| crystal | space group | case | method | remark | result | experiment |
|---|---|---|---|---|---|---|
| PtMo2W | Amm2 | - | PBEsol | - | density of states N(E) averaged over approximately E_F ± 0.2 eV 0.807 states/eV per atom | - |
| Be4HgSe2Te3 | R3m | - | MACE-MPA-0+D3(BJ) (machine-learned potential) | - | heat of formation -0.32 eV/atom | - |
| TaO2 | I41/a | under +1.5% shear between [110] and [001] | MACE-MPA-0 (machine-learned potential) | - | softest optical mode frequency at q = 0 (negative if unstable) 51.78 cm^-1 | - |
| Ni3Rh4 | Cm | under 5 GPa | PBEsol | - | net magnetization 0.28 μ_B/atom | - |
| MoSnS2Se2 | Pm | - | HSE06 | - | calculated E_gap 0.00 eV | - |
| ZnPbS2 | I-42d | - | PBEsol | - | volume 22.5 A^3/atom | - |
| CaPdAs | P-6m2 | - | sX-LDA | - | calculated E_gap 0.00 eV | - |
| Al4S4TeSe | Cm | - | PET-MAD-S 1.6+D3(BJ) (machine-learned potential) | - | volume 22.3 A^3/atom | - |
| CuIr | Pm-3m | - | r2SCAN | - | incompressibility 260 GPa | - |
| Cr9W4 | R-3m | (0001) biaxial strain, ε_∥ = -2.4%, ε_⊥ = 0 | r2SCAN | doubtful | strain energy 33.88 meV atom⁻¹ | - |
| scheelite-type LuVO4 | I41/a | +2.4% uniaxial strain along [100], other dimensions held | PBEsol | - | strain energy 4.762 meV atom⁻¹; uniaxial stress (tension positive) 6.077 GPa | - |
| CdSiP2 | I-42d | -0.8% axial strain in the [110] direction | GLLB-SC | - | calculated E_g (direct) 2.413 eV | unstrained CdSiP2 (I-42d): smallest direct gap = 2.65 eV (298 K) |